Relaxed structures from a DFT study of the etch step (*Ge)GeF3 + H2O(g) → *GeH + GeF3(OH)(g) (H2O breaking the last Ge-Ge back bond; once the site has reacted with 2 F2) on Ge(111), with one F on each top Ge atom

They can include metastable forms, forms that only their symmetry keeps from distorting, and reference structures, such as a clean host or a free molecule. Many lattices were held, and may come from another functional. Learned potentials proposed many of the starting structures, and made any amorphous part.

A slab (13 F, 54 Ge and 9 H atoms), relaxed in r2SCAN+rVV10 with the first 27 atoms held:
76
Lattice="11.9997 0 0 -5.9999 10.3921 0 0 0 25" pbc="T T F"
H 0 0 6
H 4 0 6
H 8 0 6
H -2 3.464 6
H 2 3.464 6
H 6 3.464 6
H -4 6.928 6
H 0 6.928 6
H 4 6.928 6
Ge 0 0 7.541
Ge 4 0 7.541
Ge 8 0 7.541
Ge -2 3.464 7.541
Ge 2 3.464 7.541
Ge 6 3.464 7.541
Ge -4 6.928 7.541
Ge 0 6.928 7.541
Ge 4 6.928 7.541
Ge 0 2.309 8.358
Ge 4 2.309 8.358
Ge 8 2.309 8.358
Ge -2 5.773 8.358
Ge 2 5.773 8.358
Ge 6 5.773 8.358
Ge -4 9.237 8.358
Ge 0 9.237 8.358
Ge 4 9.237 8.358
Ge 4.027 2.247 10.762
Ge 0.018 2.32 10.792
Ge 8.02 2.322 10.791
Ge 5.994 5.737 10.801
Ge -1.992 5.776 10.802
Ge 2.021 5.918 10.806
Ge -4.05 9.202 10.828
Ge 0.119 9.152 10.79
Ge 3.829 9.181 10.814
Ge 6.042 1.095 11.536
Ge 3.963 4.561 11.484
Ge 2.016 1.143 11.597
Ge 10.02 1.126 11.551
Ge 8.017 4.622 11.644
Ge 0.061 4.654 11.552
Ge -1.972 8.109 11.556
Ge 5.866 8.058 11.589
Ge 1.968 8.084 12.082
Ge 4.081 4.554 13.899
Ge 6.092 1.228 13.966
Ge 10.095 1.199 13.986
Ge 0.094 4.667 13.996
Ge -1.842 8.186 14.001
Ge 6.187 8.241 14.033
Ge 2.143 1.281 14.051
Ge 8.093 4.676 14.118
F 4.007 6.353 14.054
Ge -3.842 7.027 14.741
Ge 4.125 0.087 14.792
Ge 0.139 0.154 14.755
Ge -1.89 3.506 14.827
Ge 6.082 3.514 14.827
Ge 2.083 3.582 14.832
Ge 8.087 0.316 15.039
Ge -0.088 6.859 15.036
Ge 1.628 8.427 15.871
Ge 5.202 7.425 16.206
F 3.245 7.567 16.254
F 5.149 5.709 16.425
F 0.025 0.013 16.496
F 5.951 3.216 16.53
F -0.926 6.424 16.522
F 7.68 7.122 16.466
F -1.821 10.386 16.532
F 8.131 1.182 16.561
F -1.798 3.435 16.558
F 2.061 3.615 16.571
F 1.179 8.67 17.514
F 5.308 8.017 17.798

A slab (13 F, 54 Ge and 9 H atoms), relaxed in r2SCAN+rVV10 with the first 27 atoms held:
76
Lattice="11.9997 0 0 -5.9999 10.3921 0 0 0 25" pbc="T T F"
H 0 0 6
H 4 0 6
H 8 0 6
H -2 3.464 6
H 2 3.464 6
H 6 3.464 6
H -4 6.928 6
H 0 6.928 6
H 4 6.928 6
Ge 0 0 7.541
Ge 4 0 7.541
Ge 8 0 7.541
Ge -2 3.464 7.541
Ge 2 3.464 7.541
Ge 6 3.464 7.541
Ge -4 6.928 7.541
Ge 0 6.928 7.541
Ge 4 6.928 7.541
Ge 0 2.309 8.358
Ge 4 2.309 8.358
Ge 8 2.309 8.358
Ge -2 5.773 8.358
Ge 2 5.773 8.358
Ge 6 5.773 8.358
Ge -4 9.237 8.358
Ge 0 9.237 8.358
Ge 4 9.237 8.358
Ge -0.017 2.324 10.792
Ge 3.979 2.253 10.761
Ge 7.992 2.322 10.793
Ge 2.003 5.738 10.803
Ge -2.006 5.78 10.802
Ge 5.976 5.917 10.805
Ge -4.114 9.16 10.789
Ge 0.056 9.207 10.826
Ge 4.176 9.174 10.815
Ge 1.966 1.1 11.534
Ge 4.038 4.564 11.486
Ge 7.943 4.657 11.55
Ge 5.994 1.15 11.597
Ge 9.99 1.122 11.551
Ge -2.02 8.115 11.551
Ge 2.138 8.058 11.587
Ge -0.015 4.624 11.651
Ge 6.044 8.082 12.081
Ge 3.924 4.554 13.9
Ge 1.913 1.219 13.965
Ge 9.909 1.203 13.986
Ge 7.916 4.668 13.995
F 3.979 6.355 14.047
Ge -2.145 8.187 13.994
Ge 1.82 8.241 14.033
Ge 5.865 1.286 14.051
Ge -0.08 4.675 14.126
Ge -0.149 7.028 14.746
Ge 3.886 0.085 14.786
Ge 7.867 0.155 14.753
Ge 1.929 3.505 14.832
Ge 9.901 3.507 14.826
Ge 5.928 3.587 14.83
Ge -0.085 0.318 15.045
Ge -3.898 6.862 15.028
Ge 6.379 8.425 15.87
Ge 2.808 7.428 16.204
F 4.765 7.551 16.24
F 2.847 5.711 16.42
F 7.994 0.007 16.493
F 2.07 3.215 16.535
F -3.043 6.426 16.506
F 0.32 7.133 16.469
F -2.171 10.39 16.526
F -0.109 1.189 16.564
F 9.8 3.422 16.556
F 5.951 3.62 16.57
F 6.81 8.658 17.52
F 2.711 8.017 17.797

A slab (13 F, 54 Ge, 11 H and 1 O atoms), relaxed in r2SCAN+rVV10 with the first 27 atoms held:
79
Lattice="11.9997 0 0 -5.9999 10.3921 0 0 0 27.5" pbc="T T F"
H 0 0 6
H 4 0 6
H 8 0 6
H -2 3.464 6
H 2 3.464 6
H 6 3.464 6
H -4 6.928 6
H 0 6.928 6
H 4 6.928 6
Ge 0 0 7.541
Ge 4 0 7.541
Ge 8 0 7.541
Ge -2 3.464 7.541
Ge 2 3.464 7.541
Ge 6 3.464 7.541
Ge -4 6.928 7.541
Ge 0 6.928 7.541
Ge 4 6.928 7.541
Ge 0 2.309 8.358
Ge 4 2.309 8.358
Ge 8 2.309 8.358
Ge -2 5.773 8.358
Ge 2 5.773 8.358
Ge 6 5.773 8.358
Ge -4 9.237 8.358
Ge 0 9.237 8.358
Ge 4 9.237 8.358
Ge -3.926 9.287 10.744
Ge -0.017 2.304 10.785
Ge 7.996 2.292 10.79
Ge 4.014 2.364 10.799
Ge -2.014 5.764 10.792
Ge 1.993 5.814 10.824
Ge 6.032 5.821 10.792
Ge 0.066 9.185 10.829
Ge 4.007 9.197 10.821
Ge 6.109 8.149 11.538
Ge 5.985 1.126 11.561
Ge 9.992 1.127 11.605
Ge 2.013 1.188 11.567
Ge -0.003 4.613 11.591
Ge 7.988 4.598 11.616
Ge 4.019 4.699 11.628
Ge -1.989 8.076 11.591
Ge 2.05 8.054 11.856
F 4.499 7.072 13.588
Ge 5.951 0.996 13.982
Ge 1.894 1.065 13.997
Ge -0.112 4.625 14.033
Ge -2.213 8.036 14.026
Ge 5.971 8.084 13.97
Ge 9.878 1.098 14.051
Ge 3.975 4.323 14.075
Ge 7.926 4.532 14.074
Ge 2.008 7.914 14.447
Ge 1.849 3.364 14.726
Ge 6.006 3.25 14.821
Ge 9.939 3.402 14.811
Ge -0.201 6.947 14.783
Ge -2.096 10.342 14.767
Ge 5.88 10.363 14.791
Ge 7.836 6.819 14.852
Ge 1.912 10.317 14.889
F 4.034 5.527 15.491
F 4.707 8.124 15.904
F 0.058 0.114 16.514
F 7.836 0.53 16.522
F 1.914 3.376 16.51
F -1.959 3.465 16.55
F -2.055 10.381 16.507
F 5.975 3.282 16.556
F -0.444 6.788 16.554
F 7.938 6.868 16.583
Ge 3.291 7.152 16.557
H 1.957 4.924 17.122
O 1.886 5.901 17.212
H 0.947 6.199 17.179
F 2.43 8.447 17.343
F 4.289 6.507 17.792

A slab (13 F, 54 Ge, 11 H and 1 O atoms), relaxed in r2SCAN+rVV10 with the first 27 atoms held:
79
Lattice="11.9997 0 0 -5.9999 10.3921 0 0 0 27.5" pbc="T T F"
H 0 0 6
H 4 0 6
H 8 0 6
H -2 3.464 6
H 2 3.464 6
H 6 3.464 6
H -4 6.928 6
H 0 6.928 6
H 4 6.928 6
Ge 0 0 7.541
Ge 4 0 7.541
Ge 8 0 7.541
Ge -2 3.464 7.541
Ge 2 3.464 7.541
Ge 6 3.464 7.541
Ge -4 6.928 7.541
Ge 0 6.928 7.541
Ge 4 6.928 7.541
Ge 0 2.309 8.358
Ge 4 2.309 8.358
Ge 8 2.309 8.358
Ge -2 5.773 8.358
Ge 2 5.773 8.358
Ge 6 5.773 8.358
Ge -4 9.237 8.358
Ge 0 9.237 8.358
Ge 4 9.237 8.358
Ge -0.002 2.306 10.791
Ge 3.996 2.297 10.788
Ge 8.01 2.301 10.794
Ge -1.992 5.777 10.795
Ge 2.005 5.823 10.798
Ge 6.017 5.771 10.793
Ge -3.99 9.233 10.806
Ge 0.027 9.219 10.794
Ge 3.971 9.216 10.803
Ge 5.999 1.144 11.581
Ge 10.011 1.139 11.619
Ge 1.996 1.152 11.624
Ge 0.021 4.62 11.583
Ge 4.004 4.617 11.57
Ge 8.015 4.61 11.619
Ge -1.981 8.084 11.628
Ge 5.998 8.079 11.616
Ge 1.996 8.094 11.746
Ge 6.008 1.099 14.013
Ge 4.15 4.526 14.013
Ge 0.003 4.692 14.024
Ge 1.965 1.136 14.086
Ge 9.929 1.143 14.072
Ge 8.065 4.593 14.076
F 4.887 6.377 14.145
Ge 6.075 8.004 14.084
Ge -1.946 8.083 14.087
Ge 2.374 7.924 14.202
Ge 3.993 0.01 14.805
Ge 6.12 3.373 14.835
Ge -1.928 3.451 14.813
Ge 1.996 3.534 14.777
Ge 0.166 7.015 14.752
Ge 1.969 10.274 14.788
Ge -3.913 6.879 14.87
Ge 5.898 10.361 14.867
F 4.013 0.04 16.549
F 7.87 0.189 16.505
F 4.127 5.334 16.465
F 0.112 6.841 16.538
F -0.026 0.083 16.6
F 6.122 3.312 16.573
F -1.885 3.493 16.556
F 1.905 3.572 16.555
F -3.829 6.86 16.607
F 5.265 7.56 16.583
F 2.867 8.133 17.113
Ge 3.912 6.793 17.416
H 2.147 4.97 17.608
H 1.418 6.365 17.6
O 2.208 5.89 17.944
F 4.545 6.654 18.98

A slab (13 F, 54 Ge, 11 H and 1 O atoms), relaxed in r2SCAN+rVV10 with the first 27 atoms held:
79
Lattice="11.9997 0 0 -5.9999 10.3921 0 0 0 27.5" pbc="T T F"
H 0 0 6
H 4 0 6
H 8 0 6
H -2 3.464 6
H 2 3.464 6
H 6 3.464 6
H -4 6.928 6
H 0 6.928 6
H 4 6.928 6
Ge 0 0 7.541
Ge 4 0 7.541
Ge 8 0 7.541
Ge -2 3.464 7.541
Ge 2 3.464 7.541
Ge 6 3.464 7.541
Ge -4 6.928 7.541
Ge 0 6.928 7.541
Ge 4 6.928 7.541
Ge 0 2.309 8.358
Ge 4 2.309 8.358
Ge 8 2.309 8.358
Ge -2 5.773 8.358
Ge 2 5.773 8.358
Ge 6 5.773 8.358
Ge -4 9.237 8.358
Ge 0 9.237 8.358
Ge 4 9.237 8.358
Ge -0.001 2.31 10.793
Ge 3.984 2.332 10.824
Ge 7.994 2.316 10.799
Ge -1.994 5.765 10.799
Ge 2.005 5.798 10.807
Ge 6.006 5.752 10.803
Ge 0.048 9.23 10.787
Ge 3.988 9.225 10.787
Ge -3.945 9.257 10.769
Ge 6.051 8.094 11.488
Ge 1.984 1.148 11.649
Ge 10.001 1.147 11.588
Ge 5.986 1.151 11.589
Ge 0.013 4.615 11.619
Ge -1.956 8.085 11.578
Ge 8.007 4.619 11.666
Ge 3.993 4.655 11.703
Ge 2.02 8.082 11.705
Ge 6.2 7.996 13.894
Ge 9.862 1.121 14.027
Ge 5.934 1.154 14.023
Ge -1.902 8.077 14.009
Ge 1.891 1.05 14.121
Ge 8.019 4.599 14.149
Ge -0.033 4.659 14.069
F 4.952 6.665 14.13
Ge 2.295 7.927 14.139
Ge 3.981 4.486 14.225
Ge 1.886 10.26 14.719
Ge 10.023 3.412 14.817
Ge -3.84 6.926 14.84
Ge 0.14 6.994 14.756
Ge 5.796 10.25 14.768
Ge -2.038 10.366 14.796
Ge 1.873 3.395 14.874
Ge 6.043 3.413 14.917
F 3.634 5.603 16.079
H 3.506 7.894 16.101
F 6.084 5.732 16.454
F 0.053 6.976 16.504
F -3.739 7.236 16.549
F 5.586 9.989 16.528
F 2.017 10.313 16.473
F -1.981 10.362 16.537
F 6.028 3.095 16.63
F 1.776 3.314 16.609
F -1.939 3.357 16.559
O 4.001 7.871 16.964
H 4.568 8.679 17.066
Ge 4.759 6.205 17.463
F 3.978 5.131 18.514
F 5.69 7.097 18.599

A slab (13 F, 54 Ge, 11 H and 1 O atoms), relaxed in r2SCAN+rVV10 with the first 27 atoms held:
79
Lattice="11.9997 0 0 -5.9999 10.3921 0 0 0 27.5" pbc="T T F"
H 0 0 6
H 4 0 6
H 8 0 6
H -2 3.464 6
H 2 3.464 6
H 6 3.464 6
H -4 6.928 6
H 0 6.928 6
H 4 6.928 6
Ge 0 0 7.541
Ge 4 0 7.541
Ge 8 0 7.541
Ge -2 3.464 7.541
Ge 2 3.464 7.541
Ge 6 3.464 7.541
Ge -4 6.928 7.541
Ge 0 6.928 7.541
Ge 4 6.928 7.541
Ge 0 2.309 8.358
Ge 4 2.309 8.358
Ge 8 2.309 8.358
Ge -2 5.773 8.358
Ge 2 5.773 8.358
Ge 6 5.773 8.358
Ge -4 9.237 8.358
Ge 0 9.237 8.358
Ge 4 9.237 8.358
Ge -0.004 2.301 10.794
Ge 7.988 2.325 10.802
Ge 3.978 2.352 10.817
Ge -2 5.757 10.805
Ge 1.995 5.78 10.812
Ge 5.989 5.768 10.817
Ge -3.923 9.247 10.757
Ge 0.025 9.246 10.78
Ge 4.014 9.241 10.787
Ge 6.076 8.117 11.499
Ge 1.992 1.132 11.609
Ge 5.978 1.167 11.589
Ge 9.99 1.155 11.603
Ge 0.003 4.604 11.631
Ge -1.946 8.065 11.611
Ge 2.012 8.099 11.611
Ge 7.992 4.627 11.672
Ge 3.978 4.651 11.73
F 5.106 6.574 13.942
Ge 6.22 7.988 13.911
Ge 1.859 0.86 14.044
Ge 5.885 1.231 14.024
Ge 2.043 8.175 14.039
Ge 9.892 1.14 14.052
Ge 0.029 4.536 14.085
Ge -1.813 8.007 14.056
Ge 3.839 4.383 14.235
Ge 7.984 4.604 14.154
H 3.424 7.772 14.497
Ge 7.846 0.059 14.78
Ge 1.858 3.126 14.839
Ge 10 3.437 14.84
Ge 0.194 6.847 14.831
Ge -3.814 6.922 14.846
Ge 5.773 10.198 14.805
Ge -2.016 10.311 14.786
Ge 5.974 3.478 14.944
F 3.197 5.684 15.274
F 7.932 0.069 16.524
F 5.774 5.8 16.497
F -1.994 10.347 16.527
F 1.78 3.108 16.578
F 6.098 3.115 16.641
F -1.957 3.39 16.581
F 0.119 6.896 16.568
F -3.818 7.157 16.575
F 5.809 10.239 16.568
O 4.173 8.068 16.854
H 4.612 8.858 17.213
Ge 4.746 6.621 17.615
F 3.521 5.538 18.043
F 5.69 6.957 18.986

A slab (13 F, 54 Ge, 11 H and 1 O atoms), relaxed in r2SCAN+rVV10 with the first 27 atoms held:
79
Lattice="11.9997 0 0 -5.9999 10.3921 0 0 0 27.5" pbc="T T F"
H 0 0 6
H 4 0 6
H 8 0 6
H -2 3.464 6
H 2 3.464 6
H 6 3.464 6
H -4 6.928 6
H 0 6.928 6
H 4 6.928 6
Ge 0 0 7.541
Ge 4 0 7.541
Ge 8 0 7.541
Ge -2 3.464 7.541
Ge 2 3.464 7.541
Ge 6 3.464 7.541
Ge -4 6.928 7.541
Ge 0 6.928 7.541
Ge 4 6.928 7.541
Ge 0 2.309 8.358
Ge 4 2.309 8.358
Ge 8 2.309 8.358
Ge -2 5.773 8.358
Ge 2 5.773 8.358
Ge 6 5.773 8.358
Ge -4 9.237 8.358
Ge 0 9.237 8.358
Ge 4 9.237 8.358
Ge -3.906 9.311 10.733
Ge -0.018 2.309 10.797
Ge 7.998 2.282 10.793
Ge 4.015 2.365 10.805
Ge -2.01 5.756 10.799
Ge 1.986 5.772 10.819
Ge 6.025 5.811 10.801
Ge 0.042 9.186 10.814
Ge 4.01 9.198 10.806
Ge 6.131 8.162 11.48
Ge 5.986 1.121 11.569
Ge 9.997 1.118 11.617
Ge 2.013 1.202 11.595
Ge 7.986 4.591 11.611
Ge -2.002 8.07 11.592
Ge -0.012 4.607 11.657
Ge 4.013 4.687 11.676
Ge 2.03 8.036 11.746
F 4.361 7.596 13.575
Ge 6.034 8.217 13.891
Ge 5.937 0.98 13.995
Ge 1.93 1.221 14.03
Ge -2.272 8.043 14.02
Ge 9.907 1.1 14.073
Ge 7.895 4.526 14.062
Ge -0.13 4.635 14.126
Ge 3.98 4.365 14.15
Ge 1.944 7.888 14.249
Ge 1.93 10.252 14.747
Ge 11.952 0.05 14.832
Ge 5.997 3.228 14.821
Ge 9.901 3.405 14.828
Ge 7.766 6.815 14.832
Ge -0.252 6.978 14.776
Ge -2.132 10.348 14.766
Ge 1.85 3.487 14.948
F 4.413 5.818 15.216
F 4.245 8.452 16.133
F 1.976 5.64 16.306
Ge 3.142 7.038 16.324
F 7.86 0.036 16.532
F -2.01 10.333 16.506
F 0.11 0.091 16.558
F 1.828 3.038 16.623
F 6.05 3.213 16.559
F 9.906 3.404 16.569
F 7.839 6.876 16.565
F -0.407 7.101 16.557
H 1.882 8.983 17.334
H 0.971 7.661 17.37
O 1.889 8.006 17.486
F 4.027 6.405 17.647

A slab (13 F, 54 Ge, 11 H and 1 O atoms), relaxed in r2SCAN+rVV10 with the first 27 atoms held:
79
Lattice="11.9997 0 0 -5.9999 10.3921 0 0 0 27.5" pbc="T T F"
H 0 0 6
H 4 0 6
H 8 0 6
H -2 3.464 6
H 2 3.464 6
H 6 3.464 6
H -4 6.928 6
H 0 6.928 6
H 4 6.928 6
Ge 0 0 7.541
Ge 4 0 7.541
Ge 8 0 7.541
Ge -2 3.464 7.541
Ge 2 3.464 7.541
Ge 6 3.464 7.541
Ge -4 6.928 7.541
Ge 0 6.928 7.541
Ge 4 6.928 7.541
Ge 0 2.309 8.358
Ge 4 2.309 8.358
Ge 8 2.309 8.358
Ge -2 5.773 8.358
Ge 2 5.773 8.358
Ge 6 5.773 8.358
Ge -4 9.237 8.358
Ge 0 9.237 8.358
Ge 4 9.237 8.358
Ge -0.02 2.312 10.775
Ge 4.032 2.28 10.77
Ge 8.004 2.298 10.802
Ge -2.023 5.78 10.798
Ge 1.996 5.756 10.807
Ge 6.003 5.779 10.797
Ge 0.044 9.182 10.839
Ge 4.003 9.218 10.818
Ge -3.947 9.26 10.762
Ge 2 1.184 11.547
Ge 6.072 8.117 11.541
Ge 6.019 1.113 11.628
Ge 10.006 1.143 11.622
Ge -0.021 4.614 11.592
Ge 4.005 4.578 11.573
Ge 7.983 4.609 11.625
Ge -2.001 8.081 11.658
Ge 2.046 8.022 11.759
F 4.213 8.522 13.852
Ge 2.011 1.394 13.96
Ge 4.029 4.459 14.012
Ge -0.131 4.736 14.021
Ge 6.032 8.406 13.958
Ge 5.972 1.082 14.084
Ge 9.949 1.184 14.068
Ge 7.918 4.619 14.081
Ge -2.283 8.129 14.115
F 4.501 6.167 14.343
Ge 1.803 8.075 14.282
Ge 3.869 0.082 14.767
Ge 0.075 0.272 14.825
Ge 6 3.356 14.843
Ge 9.94 3.493 14.813
Ge 1.89 3.663 14.827
Ge 7.977 0.025 14.9
Ge 7.714 6.906 14.884
Ge -0.286 6.999 14.905
Ge 3.126 7.267 16.187
F 4.715 7.941 16.401
F 3.729 0.194 16.521
F 1.801 3.335 16.528
F 0.187 0.251 16.558
F 8.283 0.29 16.599
F 6.002 3.372 16.583
F 9.957 3.502 16.552
F 3.308 5.601 16.621
F -0.235 6.468 16.573
F 7.826 6.902 16.617
O -0.019 9.185 16.606
H -0.721 9.628 17.106
H 0.611 8.836 17.257
F 2.28 7.889 17.572

A slab (13 F, 54 Ge, 11 H and 1 O atoms), relaxed in r2SCAN+rVV10 with the first 27 atoms held:
79
Lattice="11.9997 0 0 -5.9999 10.3921 0 0 0 27.5" pbc="T T F"
H 0 0 6
H 4 0 6
H 8 0 6
H -2 3.464 6
H 2 3.464 6
H 6 3.464 6
H -4 6.928 6
H 0 6.928 6
H 4 6.928 6
Ge 0 0 7.541
Ge 4 0 7.541
Ge 8 0 7.541
Ge -2 3.464 7.541
Ge 2 3.464 7.541
Ge 6 3.464 7.541
Ge -4 6.928 7.541
Ge 0 6.928 7.541
Ge 4 6.928 7.541
Ge 0 2.309 8.358
Ge 4 2.309 8.358
Ge 8 2.309 8.358
Ge -2 5.773 8.358
Ge 2 5.773 8.358
Ge 6 5.773 8.358
Ge -4 9.237 8.358
Ge 0 9.237 8.358
Ge 4 9.237 8.358
Ge -3.908 9.301 10.734
Ge -0.012 2.308 10.792
Ge 7.997 2.283 10.792
Ge 4.015 2.36 10.804
Ge -2.008 5.753 10.799
Ge 1.99 5.777 10.824
Ge 6.024 5.81 10.799
Ge 0.046 9.185 10.819
Ge 4.011 9.205 10.808
Ge 6.125 8.158 11.485
Ge 5.985 1.12 11.57
Ge 10 1.127 11.609
Ge 2.013 1.192 11.586
Ge 7.986 4.591 11.611
Ge -2 8.066 11.593
Ge -0.008 4.605 11.65
Ge 4.015 4.682 11.673
Ge 2.038 8.041 11.764
F 4.367 7.483 13.563
Ge 6.007 8.184 13.896
Ge 5.942 0.969 13.995
Ge 1.922 1.185 14.018
Ge -2.266 8.036 14.026
Ge 9.903 1.099 14.059
Ge 3.988 4.326 14.142
Ge 7.906 4.519 14.063
Ge -0.113 4.618 14.114
Ge 1.921 7.933 14.278
Ge 11.934 0.028 14.817
Ge 6.01 3.215 14.821
Ge 9.916 3.401 14.823
Ge 7.766 6.808 14.83
Ge -0.249 6.956 14.776
Ge -2.128 10.341 14.766
Ge 1.933 10.289 14.811
Ge 1.856 3.453 14.936
F 4.418 5.761 15.268
F 4.345 8.337 16.1
F 2.001 5.558 16.239
Ge 3.152 6.989 16.256
F 0.092 0.078 16.544
F 7.895 0.222 16.528
F -2.026 10.332 16.507
F 1.826 2.99 16.609
F 6.035 3.241 16.56
F 9.931 3.424 16.566
F 7.831 6.871 16.565
F -0.393 7.051 16.564
H 0.95 7.579 17.364
O 1.867 7.932 17.485
F 3.925 6.415 17.695
H 2.158 7.753 18.393

A slab (13 F, 54 Ge, 11 H and 1 O atoms), relaxed in r2SCAN+rVV10 with the first 27 atoms held:
79
Lattice="11.9997 0 0 -5.9999 10.3921 0 0 0 27.5" pbc="T T F"
H 0 0 6
H 4 0 6
H 8 0 6
H -2 3.464 6
H 2 3.464 6
H 6 3.464 6
H -4 6.928 6
H 0 6.928 6
H 4 6.928 6
Ge 0 0 7.541
Ge 4 0 7.541
Ge 8 0 7.541
Ge -2 3.464 7.541
Ge 2 3.464 7.541
Ge 6 3.464 7.541
Ge -4 6.928 7.541
Ge 0 6.928 7.541
Ge 4 6.928 7.541
Ge 0 2.309 8.358
Ge 4 2.309 8.358
Ge 8 2.309 8.358
Ge -2 5.773 8.358
Ge 2 5.773 8.358
Ge 6 5.773 8.358
Ge -4 9.237 8.358
Ge 0 9.237 8.358
Ge 4 9.237 8.358
Ge 4.026 2.213 10.744
Ge 0.006 2.323 10.779
Ge 8.005 2.321 10.795
Ge -2.004 5.782 10.795
Ge 2.014 5.761 10.809
Ge 5.974 5.761 10.8
Ge -4.048 9.228 10.788
Ge 0.057 9.189 10.833
Ge 3.967 9.231 10.824
Ge 3.995 4.497 11.501
Ge 6.037 1.121 11.62
Ge 2.003 1.155 11.573
Ge 10.014 1.167 11.589
Ge 0.002 4.624 11.614
Ge 7.991 4.636 11.619
Ge -2.024 8.109 11.566
Ge 5.955 8.073 11.654
Ge 2.041 8.023 11.803
F 4.292 6.404 13.648
Ge 4.087 4.616 13.914
Ge 10.052 1.215 14.022
Ge 2.153 1.459 13.982
Ge -2.164 8.203 13.988
Ge 6.044 1.212 14.072
Ge -0.046 4.724 14.064
Ge 8.012 4.687 14.077
Ge 6.147 8.4 14.101
Ge 1.843 8.131 14.355
Ge 4.005 0.106 14.784
Ge 0.192 0.333 14.772
Ge -2.002 3.508 14.817
Ge 6.041 3.52 14.83
Ge -0.266 7.009 14.83
Ge 8.061 0.114 14.854
Ge 2.028 3.736 14.851
Ge 7.931 6.976 14.882
F 4.666 8.366 15.166
F 4.381 5.922 16.137
Ge 3.082 7.108 16.192
F 3.933 0.052 16.522
F 0.175 0.301 16.51
F 2.109 3.301 16.529
F -0.781 6.724 16.49
F 8.221 0.477 16.565
F 6.009 3.474 16.565
F 9.983 3.471 16.555
F -3.972 6.974 16.614
F 1.858 5.96 16.717
O 0.77 8.75 16.965
H 0.24 8.155 17.51
H 1.211 9.384 17.545
F 3.484 8.02 17.581

A slab (10 F, 53 Ge and 10 H atoms), relaxed in r2SCAN+rVV10 with the first 27 atoms held:
73
Lattice="11.9997 0 0 -5.9999 10.3921 0 0 0 27.5" pbc="T T F"
H 0 0 6
H 4 0 6
H 8 0 6
H -2 3.464 6
H 2 3.464 6
H 6 3.464 6
H -4 6.928 6
H 0 6.928 6
H 4 6.928 6
Ge 0 0 7.541
Ge 4 0 7.541
Ge 8 0 7.541
Ge -2 3.464 7.541
Ge 2 3.464 7.541
Ge 6 3.464 7.541
Ge -4 6.928 7.541
Ge 0 6.928 7.541
Ge 4 6.928 7.541
Ge 0 2.309 8.358
Ge 4 2.309 8.358
Ge 8 2.309 8.358
Ge -2 5.773 8.358
Ge 2 5.773 8.358
Ge 6 5.773 8.358
Ge -4 9.237 8.358
Ge 0 9.237 8.358
Ge 4 9.237 8.358
Ge -0.004 2.297 10.793
Ge 3.97 2.345 10.812
Ge 7.989 2.317 10.799
Ge -1.993 5.758 10.8
Ge 1.989 5.787 10.807
Ge 5.988 5.759 10.811
Ge -3.943 9.224 10.765
Ge 4.006 9.241 10.787
Ge 0.015 9.253 10.79
Ge 6.046 8.098 11.522
Ge 1.987 1.117 11.601
Ge 5.972 1.18 11.604
Ge 9.991 1.153 11.612
Ge 0.006 4.601 11.628
Ge 7.999 4.622 11.643
Ge -1.95 8.063 11.623
Ge 2.009 8.102 11.624
Ge 3.969 4.649 11.703
Ge 6.249 7.996 13.934
Ge 1.851 0.845 14.032
Ge 5.881 1.268 14.048
Ge 9.907 1.142 14.063
Ge 0.038 4.54 14.079
Ge 8.004 4.622 14.104
Ge -1.762 8.029 14.072
Ge 2.068 8.197 14.059
Ge 3.816 4.387 14.183
F 5.193 6.571 14.211
H 3.465 7.851 14.544
Ge 7.842 0.087 14.779
Ge 1.863 3.109 14.814
Ge 10.004 3.446 14.826
Ge 0.232 6.845 14.842
Ge -3.764 6.928 14.816
Ge 5.781 10.195 14.842
Ge -2.017 10.334 14.792
Ge 5.974 3.547 14.909
F 3.082 5.69 15.145
F 7.897 0.07 16.522
F -2.013 10.37 16.532
F 1.827 3.106 16.555
F -1.979 3.428 16.566
F 6.079 3.423 16.639
F 0.138 6.875 16.577
F -3.888 7 16.552
F 5.845 10.235 16.577
